Simulation summary

According to r2SCAN, Hf3Y (space group Pm-3m) (remark: the magnetic order is undecided) has a maximum local magnetic moment of 0.12 μB, a magnetisation μ0M of 0.08 T, a magnitude of the spin polarization at the Fermi level of 13 % and a lowest energy among non-FM spin configurations, referenced to FM of 1 meV per magnetic atom.
At the HSEsol level, Ag2CdSiS4 (space group Pmn21) shows a cell volume per atom of 21.6 A^3/atom.